hybrid DFT (HSE06) predicts that a missing O atom near the interface of noncrystalline Al2O3 with the β-Ga2O3(-201) surface (5.4 Å from interface 2 in a-Al2O3, coordinated by 3 Al) (remark: one site in one model; shallow levels aren't counted; a lower structure may be missing) has a stable charge across the gap of β-Ga2O3 of 2 e.